Computed values

LaAlN₂ (lanthanum aluminum nitride) (No. 122) was studied in DFT-r2SCAN, where its crystal density equals 5.71 g cm⁻³, its energy above the lowest-energy combination of other phases equals 170 meV per atom and its cohesive energy Ec equals 5.70 eV/atom.

Within DFT-r2SCAN, MgNi6Sb (Fm-3m) is found to have a crystal density of 8.55 g cm⁻³, an energy above the lowest-energy combination of other phases of 79 meV per atom, a cohesive energy Ec of 4.11 eV/atom and a DOS at EF of 0.62 per eV per atom.

Within DFT-r2SCAN, ZnTaAsO₆ (No. 149) is found to have a crystal density of 7.10 g cm⁻³, an energy above the lowest-energy combination of other phases of 131 meV per atom and a cohesive energy Ec of 5.25 eV/atom.

Within r²SCAN+rVV10, AuTe₂I (No. 14) is found to have a crystal density of 7.25 g cm⁻³, an energy above the lowest-energy combination of other phases of 75 meV per atom and a cohesive energy Ec of 2.62 eV/atom.